First-principles data

- wurtzite AlN (P63mc), O on N's site next to Y on Al's site, charge -1, atom: O with 3 Al at 1.76 to 1.93 Å and 1 Y at 2.18 Å, part of the defect: PBEsol ΔSCF on r2SCAN geometries (remark: such values missed their lab check) O 1s core-level binding energy shift relative to substitutional O on the N site in charge state +1 -2.92 eV
- amorphous In-Ga-Zn oxide (In:Ga:Zn = 2:3:1), O atom (of a hydroxyl; neighbours Ga at 1.85 Å (which has 4 O), Zn at 2.11 Å (5 O); H at 0.980 Å; 0.98 Å from the defect) at interstitial H (charge -1; as a hydroxyl; nearest metals Ga at 2.3 Å, Zn at 2.5 Å, Zn at 2.8 Å, Ga at 2.9 Å and In at 2.9 Å): HSE06 ΔSCF on r2SCAN geometries (remark: a learned potential made the glass; it may ionize in a larger cell; metals trap two of the electrons, and in HSE06 such forms are almost never as stable as charge +1; without the cell's charged background, about 0.2 eV higher per unit of positive charge) ΔEB(O 1s) with respect to the pristine-film O average 1.20 eV
- amorphous ZrO₂/amorphous SiO₂ heterostructure, O atom (bonded to 3 Zr at 2.06 to 2.13 Å; 2.6 Å from the defect's centre; 2.1 Å into the amorphous ZrO2 from the interface) at interstitial H (charge -1; 0.4 Å into the amorphous SiO2 from the interface) in a stack: PBEsol ΔSCF on HSE06 geometries (remark: atoms' shifts narrowly missed their lab check; one small model of the interface; includes a wider rearrangement of the stack) O 1s CLS vs. mean BE inside defect-free a-ZrO₂ 0.05 eV, initial-state component of the O 1s binding-energy shift, referenced to the average peak position inside the pristine a-ZrO₂ -0.01 eV, screening contribution to the O 1s binding-energy shift with respect to the average inside the a-ZrO₂ without the defect 0.06 eV
- a-GaZnO (Ga:Zn = 1:5), O atom (neighbours Zn at 1.97 Å (which has 3 O), Zn at 1.98 Å (4 O), Zn at 1.98 Å (3 O), Zn at 1.98 Å (4 O); 2.65 Å from the defect) at an O vacancy (charge 0; the missing O was bonded to 4 Zn; nearest metals Zn at 1.5 Å, Zn at 1.8 Å, Zn at 1.9 Å, Zn at 2.5 Å and Zn at 3.3 Å): HSE06 ΔSCF on r2SCAN geometries (remark: not checked against measurements; a learned potential made the glass) ΔEB(O 1s) with respect to the pristine-film O average -0.17 eV
- monoclinic ZrO₂ (P2₁/c, No. 14), complex formed by a substitutional germanium impurity at the zirconium site and a substitutional strontium impurity at the zirconium site (Ge_Zr–Sr_Zr), charge -2, atom: O with 1 Ge at 1.81 Å, 1 Zr at 2.10 Å and 1 Sr at 2.39 Å, 1.8 Å from the defect: r2SCAN ΔSCF (remark: such values missed their lab check) O 1s core-level shift relative to the same site in the perfect crystal -0.55 eV, O 1s BE shift referenced to the mean over O sites in the pristine host -0.78 eV, O 1s initial-state CLS vs. the equivalent site in defect-free bulk -0.70 eV, final-state contribution to the O 1s core-level shift relative to the same site in the perfect crystal 0.15 eV
- Cl/Si₀.₅Ge₀.₅(100)-(2×1) with two Cl per dimer, one on each atom, O atom (bonded to 2 Si of the surface; O-surface Si 1.62 to 1.63 Å) of reacted O3 (split into 2 × O (on Si) and O (on Ge and Si)), coverage 0.82 per nm²: PBEsol ΔSCF on r2SCAN+rVV10 geometries (remark: not checked against measurements; one random arrangement of the alloy; other products may be lower) ΔBE(O 1s) vs. O bonded to O in O₃(g) -4.67 eV
- a-GaZnO (Ga:Zn = 5:1), O atom (of a hydroxyl; neighbours Ga at 1.92 Å (which has 5 O), Zn at 2.04 Å (5 O); H at 0.963 Å; 0.96 Å from the defect) at interstitial H (charge -1; as a hydroxyl; nearest metals Zn at 2.5 Å, Ga at 2.5 Å, Ga at 2.5 Å, Ga at 2.6 Å and Ga at 2.8 Å): LAK ΔSCF on r2SCAN geometries (remark: a learned potential made the glass; metals trap two of the electrons; includes a lasting rearrangement of the glass; without the cell's charged background, about 0.2 eV higher per unit of positive charge) ΔEB(O 1s) with respect to the pristine-film O average 0.96 eV
- amorphous HfO₂/amorphous In₂O₃ heterostructure, O atom (bonded to 2 In at 2.06 to 2.10 Å and 1 Hf at 2.17 Å; 4.1 Å from the defect's centre; 1.4 Å into the amorphous In2O3 from the interface) at Al on In's site with added H (charge +1; 1.0 Å into the amorphous HfO2 from the interface) in a stack: r2SCAN ΔSCF on HSE06 geometries (remark: atoms' shifts narrowly missed their lab check; one small model of the interface) O 1s core-level shift relative to the same atom in the defect-free structure -0.41 eV
- SiO₂(101) (α-cristobalite, single SiOH: 4.9 nm⁻²), O atom (in C2H7NOSb; bonded to H and Sb; accepting an H bond from O) of the adsorbed product of the step O-Sb(NMe2)2* + H2O → O-Sb(NMe2)(OH)* + HNMe2 (earlier: Sb(NMe2)3 binds at O-H and loses NMe2 as HNMe2), coverage 0.61 per nm²: PBEsol ΔSCF on r2SCAN+rVV10 geometries (remark: not checked against measurements; the product may have lower forms; less sure, as electrons probably drifted into a level that the hole pulls down) O 1s binding energy shift relative to O bonded to 2 H in gas-phase H₂O -1.69 eV
- nitrided SiO₂ layer on the basal faces of 4H-SiC, O atom (bonded to 2 Si at 1.58 to 1.69 Å with an angle of 145°; 2.3 Å from the defect's centre; 0.9 Å into the amorphous SiO2 from the interface at the C face (000-1) of 4H-SiC) at interstitial H (charge -1; 0.2 Å into the amorphous SiO2 from the interface at the C face (000-1) of 4H-SiC) in a stack: HSE06 ΔSCF (remark: atoms' shifts narrowly missed their lab check; one small model of the interface; atoms move off their sites) O 1s CLS vs. mean BE inside defect-free a-SiO₂ -1.86 eV
- a-InGaO (In:Ga = 1:2), O atom (neighbours Ga at 1.86 Å (which has 4 O), In at 2.09 Å (5 O), In at 2.18 Å (4 O); 2.62 Å from the defect) at an O vacancy holding one H (charge -1; as H on metal; the missing O was bonded to 2 In and 1 Ga; nearest metals In at 1.6 Å, Ga at 1.8 Å, In at 2.5 Å, Ga at 3.1 Å and Ga at 3.3 Å): r2SCAN ΔSCF (remark: not checked against measurements; a learned potential made the glass; metals trap two of the electrons, and in HSE06 such forms are almost never as stable as charge +1; without the cell's charged background, about 0.2 eV higher per unit of positive charge) ΔEB(O 1s) with respect to the pristine-film O average -0.79 eV
- a-InZnO (In:Zn = 1:2), O atom (neighbours Zn at 1.99 Å (which has 3 O), Zn at 2.01 Å (4 O), In at 2.14 Å (5 O), In at 2.19 Å (6 O); 3.48 Å from the defect) at an O vacancy (charge +2; the missing O was bonded to 2 In and 1 Zn; nearest metals In at 2.1 Å, Zn at 2.2 Å, In at 2.3 Å, Zn at 2.6 Å and Zn at 3.2 Å): HSE06 ΔSCF on r2SCAN geometries (remark: not checked against measurements; a learned potential made the glass; without the cell's charged background, about 0.2 eV higher per unit of positive charge) ΔEB(O 1s) with respect to the pristine-film O average 0.41 eV
- amorphous In-Ga-Zn oxide (In:Ga:Zn = 1:1:4), O atom (neighbours Zn at 1.96 Å (which has 4 O), In at 2.09 Å (4 O), In at 2.12 Å (4 O), Zn at 2.45 Å (4 O); 2.56 Å from the defect) at an O vacancy holding one H (charge +1; as H on metal; the missing O was bonded to 1 In, 1 Ga and 2 Zn; nearest metals Ga at 1.8 Å, Zn at 2.0 Å, In at 2.5 Å, Zn at 2.6 Å and Ga at 3.2 Å): r2SCAN ΔSCF (remark: not checked against measurements; a learned potential made the glass; without the cell's charged background, about 0.2 eV higher per unit of positive charge) ΔEB(O 1s) with respect to the pristine-film O average 0.91 eV
- pristine GaAs (110) facet, O atom (bonded to C) of intact adsorbed CO, coverage 0.74 per nm²: r2SCAN ΔSCF on r2SCAN+rVV10 geometries (remark: not checked against measurements; less sure, as electrons probably drifted into a level that the hole pulls down) O 1s binding energy shift relative to O bonded to C in gas-phase CO -3.37 eV, final-state effect on the O 1s core-electron binding energy shift from O bonded to C in gaseous CO -4.47 eV
- alpha-Al2O3 (R-3c), C on Al's site next to Cl on O's site, charge 0, atom: O with 1 C at 1.39 Å and 2 Al at 1.88 to 2.15 Å, 1.4 Å from the defect: PBEsol ΔSCF on r2SCAN geometries (remark: such values missed their lab check) O 1s core-level shift (CLS) referenced to the ideal bulk crystal 1.32 eV
- Al(111) (clean surface), O atom (bonded to C and Al, and to Al of the surface) of intact adsorbed AlMe2(OiPr), coverage 0.91 per nm²: RPBE ΔSCF on r2SCAN+rVV10 geometries (remark: not checked against measurements) core-level O 1s binding-energy shift (relative to O bonded to C and Al in gaseous AlMe2(OiPr), after adding the adsorbate-free surface's work function) -0.60 eV
- bixbyite In₂O₃, complex formed by a substitutional nitrogen impurity at the oxygen site and a substitutional titanium impurity at the indium site (N_O–Ti_In), charge +2, on the In site with 6 O at 2.13 to 2.23 Å, atom: O with 1 N at 1.51 Å, 1 Ti at 1.99 Å and 2 In at 2.46 to 2.48 Å, 1.5 Å from the defect: PBEsol ΔSCF on r2SCAN geometries (remark: such values missed their lab check) O 1s core-level shift (CLS) referenced to the ideal bulk crystal 2.46 eV
- SiO2 on Si(110), added O atom (bonded to 1 H at 0.96 Å and 1 Si at 1.63 Å with an angle of 113°; 1.9 Å into the amorphous SiO2 from the interface) at a Si dangling bond (backed by two O and one Si) with added OH (charge 0; 1.6 Å into the amorphous SiO2 from the interface) in a stack: PBEsol ΔSCF on HSE06 geometries (remark: atoms' shifts narrowly missed their lab check; one small model of the interface) O 1s CLS vs. mean BE inside defect-free a-SiO₂ -0.61 eV, initial-state component of the O 1s binding-energy shift, referenced to the average peak position inside the pristine a-SiO₂ -0.20 eV, screening contribution to the O 1s binding-energy shift with respect to the average inside the a-SiO₂ without the defect -0.41 eV
- amorphous oxide with a metal composition of In:Ga:Zn = 5:1:3, O atom (neighbours Zn at 1.92 Å (which has 3 O), In at 2.08 Å (5 O), In at 2.15 Å (5 O), In at 2.57 Å (5 O); 2.55 Å from the defect) at an O vacancy holding one H (charge -1; as H on metal; the missing O was bonded to 4 In; nearest metals In at 1.7 Å, In at 1.8 Å, In at 2.2 Å, In at 2.4 Å and Zn at 3.2 Å): HSE06 ΔSCF on r2SCAN geometries (remark: not checked against measurements; a learned potential made the glass; it may ionize in a larger cell; metals trap two of the electrons, and in HSE06 such forms are almost never as stable as charge +1; without the cell's charged background, about 0.2 eV higher per unit of positive charge) ΔEB(O 1s) with respect to the pristine-film O average -0.70 eV
- hexagonal La₂O₃ (P3̄m1, No. 164), complex formed by a substitutional zirconium impurity at the lanthanum site and interstitial hydrogen (Zr_La–Hᵢ), charge -2, atom: O with 1 Zr at 2.13 Å and 4 La at 2.73 to 2.75 Å, 2.1 Å from the defect: PBEsol ΔSCF on r2SCAN geometries (remark: such values missed their lab check) O 1s core-level shift relative to the same site in the perfect crystal 0.30 eV, O 1s BE shift referenced to the mean over O sites in the pristine host 0.04 eV
- ZrHfO₄ (Pc, No. 7), complex formed by a substitutional lanthanum impurity at the hafnium site and a substitutional tantalum impurity at the hafnium site (La_Hf–Ta_Hf), polar orthorhombic phase, Hf and Zr in alternate (001) planes, charge 0, atom: O with 1 Ta at 1.88 Å, 1 Zr at 2.22 Å and 1 La at 2.43 Å, 1.9 Å from the defect: r2SCAN ΔSCF (remark: such values missed their lab check) O 1s core-level shift relative to the same site in the perfect crystal 0.33 eV, O 1s BE shift referenced to the mean over O sites in the pristine host 0.11 eV, O 1s initial-state CLS vs. the equivalent site in defect-free bulk 0.48 eV, final-state contribution to the O 1s core-level shift relative to the same site in the perfect crystal -0.15 eV
- a-InZnO (In:Zn = 2:1), hydroxyl's O at two interstitial H from a split H2 (charge 0): LAK ΔSCF on r2SCAN geometries (remark: a learned potential made the glass) mean O 1s binding energy of 4 sites minus that of all O atoms in the defect-free film 1.76 eV, lowest O 1s core-level shift among 4 sites, relative to the mean O 1s binding energy of the defect-free film 1.32 eV, O 1s core-level binding energy shift relative to the O average in the defect-free film (maximum over 4 sites) 2.09 eV, 1-sigma scatter of the oxygen 1s core-electron binding energy shift (ΔCEBE) across 4 sites 0.32 eV
- a-InGaZnO₄, O atom (neighbours Ga at 2.02 Å (which has 5 O), In at 2.08 Å (5 O), In at 2.10 Å (5 O), Zn at 2.40 Å (5 O); 2.55 Å from the defect) at an O vacancy with one H 2.2 Å away (charge -1; as H on metal; the missing O was bonded to 1 In, 1 Ga and 1 Zn; the metals nearest to the vacant site are In at 1.6 Å, Ga at 1.7 Å, Zn at 2.5 Å, Zn at 2.7 Å and Ga at 3.7 Å): LAK ΔSCF on r2SCAN geometries (remark: not checked against measurements; a learned potential made the glass; metals trap two of the electrons, and in HSE06 such forms are almost never as stable as charge +1; without the cell's charged background, about 0.2 eV higher per unit of positive charge) ΔEB(O 1s) with respect to the pristine-film O average -0.52 eV
- monoclinic HfO₂(010) sandwiched between Pt(111) electrodes, O atom (bonded to 1 Si at 1.75 Å and 3 Hf at 2.17 to 2.35 Å; bonded to the added Si; 4.1 Å into the monoclinic HfO2(010) from the electrode's outer plane) at Si on Hf's site (3.2 Å into the monoclinic HfO2(010) from the electrode's outer plane) in a stack: r2SCAN ΔSCF (remark: atoms' shifts narrowly missed their lab check; one small model of the interface; atoms move off their sites; the shift's zero is unsure by a few tenths of an eV) O 1s BE shift (zero at the mean line of defect-free monoclinic HfO₂(010), 3–5.5 Å from the metal) 1.14 eV
- Al₂O₃/4H-SiC(0001), O atom (bonded to 1 C at 1.44 Å and 1 Al at 1.75 Å with an angle of 138°; 2.4 Å from the defect's centre; 0.5 Å into the amorphous Al2O3 from the interface at the C face (000-1) of 4H-SiC) at an O vacancy (charge -1; spin moment 1 μB; 1.8 Å into the amorphous Al2O3 from the interface at the C face (000-1) of 4H-SiC) in a stack: HSE06 ΔSCF (remark: atoms' shifts narrowly missed their lab check; one small model of the interface; the mean of any spin-split line) O 1s core-level shift relative to the same atom in the defect-free structure -0.34 eV
- bare Ir(111), O atom (in CO; bonded to C) of the adsorbed product of the step CCTBA → CO* + C11H10Co2O5* (CCTBA dissociates at its Co-C bond), coverage 0.98 per nm²: PBEsol ΔSCF on r2SCAN+rVV10 geometries (remark: not checked against measurements; the product may have lower forms) ΔEB(O 1s) + Φ(adsorbate-free surface), relative to gaseous Co2(CO)6(HC≡CtBu), O bonded to C -3.70 eV
- a-InZnO (In:Zn = 1:5), random atom, defect-free: HSE06 ΔSCF on r2SCAN geometries (remark: not checked against measurements; a learned potential made the glass) ΔEB(O 1s) averaged over the 20 sites with a first coordination shell of 1 In and 3 Zn, measured from the mean O value in the film without defects -0.01 eV, mean O 1s core-level binding-energy shift over the 16 sites bonded to 4 Zn (relative to the O mean in the defect-free film) -0.01 eV, mean Zn 2p binding energy of 12 sites minus that of all Zn atoms in the defect-free film -0.01 eV, lowest Zn 2p core-level shift among 12 sites, relative to the mean Zn 2p binding energy of the defect-free film -0.22 eV, Zn 2p core-level binding energy shift relative to the Zn average in the defect-free film (maximum over 12 sites) 0.27 eV, 1-sigma scatter of the zinc 2p core-electron binding energy shift (ΔCEBE) across 12 sites 0.17 eV
- Si(100)-(2×1) slab with one OH at the same end of every dimer in a row and one H at the opposite end, O atom (in a molecule with no bond to the surface; bonded to C and Si; accepting 2 H bonds from O) of intact adsorbed SiMe3(OMe), coverage 0.85 per nm²: PBEsol ΔSCF on r2SCAN+rVV10 geometries (remark: not checked against measurements; the surface is metastable, as it has a lower form) core-level O 1s binding-energy shift (relative to O bonded to C and Si in gaseous SiMe3(OMe)) 0.11 eV
- Ge(100)-p(2×2) (clean, buckled dimers), O atom (bonded to O, and to Ge of the surface; one of 2 alike) of intact adsorbed O2, coverage 0.78 per nm²: PBEsol ΔSCF on r2SCAN+rVV10 geometries (remark: not checked against measurements; at best metastable, as a reacted form is lower; less sure, as electrons probably drifted into a level that the hole pulls down) O 1s binding energy shift relative to O bonded to 2 H in gas-phase H₂O -4.01 eV
- bare diamond(100), with symmetric dimers (2×1), O atom (in CH3O; bonded to C, and to C of the surface) of reacted MeOH (split into CH3O (on C) and H (on C)), coverage 0.99 per nm²: HSE06 ΔSCF on r2SCAN+rVV10 geometries (remark: not checked against measurements; other products may be lower) O 1s XPS chemical shift referenced to gaseous methanol (O bonded to H and C) -1.03 eV
- h-BN, complex formed by a substitutional oxygen impurity at the nitrogen site and a substitutional silicon impurity at the boron site (O_N–Si_B), at the measured lattice, charge -2, atom: O with 2 B at 1.35 to 1.52 Å, part of the defect: HSE06 ΔSCF on r2SCAN geometries (remark: such values missed their lab check) O 1s core-level binding energy shift relative to substitutional O on the N site in charge state +1 -7.17 eV
- a-InGaO (In:Ga = 1:1), O atom (neighbours Ga at 1.84 Å (which has 4 O), Ga at 1.84 Å (4 O), In at 2.16 Å (6 O); 3.86 Å from the defect) at an O vacancy (charge 0; the missing O was bonded to 1 In and 2 Ga; nearest metals Ga at 1.4 Å, In at 1.9 Å, Ga at 2.2 Å, In at 3.6 Å and Ga at 3.7 Å): LAK ΔSCF on r2SCAN geometries (remark: not checked against measurements; a learned potential made the glass) ΔEB(O 1s) with respect to the pristine-film O average 0.44 eV